Computed values

* WTi5 (R32): DFT-PBEsol DOS near E_F (about ±0.2 eV) 1.292 states/eV per atom, elastic constant C11 140.9 GPa, elastic constant C12 147.3 GPa, elastic constant C13 121.0 GPa, elastic constant C33 219.5 GPa, elastic constant C44 24.84 GPa